Computed values

Formula	Space group	Theory	Result
hexagonal B2 Fe7 Y3	P63/mmc	DFT-r2SCAN	ρλ along the worst axis 30.9 ×10⁻¹⁶ Ω m²; spin polarisation of the current 47 %
Zr3C	Immm	DFT-r2SCAN	electric field gradient Vzz at C 0.27 ×10²¹ V/m²; C-site field-gradient asymmetry parameter 0.79